We ran LAK on r²SCAN geometries on a Ga atom (bonded to 4 O; 3.70 Å from the defect) at interstitial H (charge -1; as a hydroxyl; nearest metals Zn at 2.5 Å, Zn at 2.5 Å, Zn at 3.2 Å, Ga at 3.6 Å and In at 3.6 Å) in amorphous InGaZnO₄ with a low mass density of 4.75 g cm⁻³ (remark: such values missed their lab check; a learned potential made the glass; metals trap two of the electrons, and in HSE06 such forms are almost never as stable as charge +1) and found that its NQCC C_Q for Ga-71 is -23.6 MHz.